Compound, Symmetry, System, Theory, Result, measured
CdZn3Se2Te2, Cm, +2.4% biaxial strain in the (001) plane, GLLB-SC, theoretical E_g (direct) 1.025 eV, -
ordered Sn₀.₇₅Si₀.₂₅O₂, No. 65, -, r²SCANh, theoretical E_g (direct) 2.983 eV, -
BeZn₂Se₃, No. 156, in the unit cell of BeZn₂S₃, GLLB-SC, theoretical E_g (direct) 3.949 eV, -
tetragonal CaWO₄, -, +1.5% [001]/[110] shear strain, optB88-vdW, theoretical E_g (direct) 4.184 eV, -
Mg₂ZnCdTe₄, No. 82, -, PBEsol+D3(BJ), theoretical E_g (direct) 1.554 eV, -
MgIn₂GeN₄, No. 121, in the unit cell of MgIn₂SnN₄, r²SCAN+D3(BJ)-ATM, theoretical E_g (direct) 0.861 eV, -
SrSn₂Te₃, No. 164, -, HSE06, theoretical E_g (direct) 1.056 eV; hole eff. mass (directional harmonic avg.) 0.188 m_e; isotropic shear modulus μ (Hill approximation) 25.13 GPa; VRH Young's modulus 62.43 GPa; elastic constant C11 71.14 GPa; elastic constant C12 17.97 GPa, -
ordered Mg₀.₄Zn₀.₆O, No. 119, -1% (001) biaxial strain, r²SCAN, theoretical E_g (direct) 1.885 eV, "Mg0.4Zn0.6O (alloy, wurtzite, P63mc): optical gap 4.35 eV (film, 298 K, direct-gap plot, excitonic edge, barrier layer, optical transmittance)"
Cd₄S₂SeTe, No. 160, uniaxial strain ∥ [11̄00]: +1.5%, HSE06, theoretical E_g (direct) 0.732 eV, -
KAg2SbSe3S, Cm, -, PBEsol, theoretical E_g (direct) 0.655 eV, -
ordered Si₀.₅Ge₀.₅, No. 38, -, MS1, theoretical E_g (direct) 1.015 eV, -
InAl₂PAs₂, No. 156, -, HSE06, theoretical E_g (direct) 1.771 eV, -